Calculated properties

Formula, Space group, Case, Theory, Surface energy [J/m2], expt.
Zr₂Si (001), I4/mcm, -, r²SCAN, 2.12, -
YGa3N4, Cm, (10-1) surface, r²SCAN, 1.31, -
MgCdS₂ (100), P-4m2, -, r2SCAN+rVV10, 0.68, -
Tl₂BiSbTe₄ (01-15), R-3m, -, r2SCAN+rVV10, 0.35, -
CaNi₃Zn₂ (11-20), P6/mmm, ISPIN = 1, r²SCAN, 1.48, -
Y2Ir2Ge, Immm, (103) surface, r²SCAN, 1.39, -
Y₂Ni₂Ga₇Ge (001), I4mm, ISPIN = 1, r²SCAN, 0.94, -
Ta2GaC MAX phase, P63/mmc, (10-10) surface, r²SCAN, 2.06, -
La₂SnSe (10-17), R-3m, -, r2SCAN+rVV10, 0.88, -
SrCd₂As₂ (10-11), P-3m1, -, r2SCAN+rVV10, 0.59, -
Sn₅Se₆ (001), C2/m, -, r2SCAN+rVV10, 0.18, -
Al (111), -, -, r²SCAN, 0.94, Al (Fm-3m): mean surface energy 1.08 J/m² (solid at melting point)
SrBe3O4, P-62c, (10-10) surface, r²SCAN, 1.29, -
CaW₃O₉ (10-1), P2₁/m, -, r²SCAN, 1.24, -
MoFeSi (012), Pnma, -, r²SCAN, 2.37, -
SeI₂ (110), P4₂/mnm, -, r2SCAN+rVV10, 0.10, -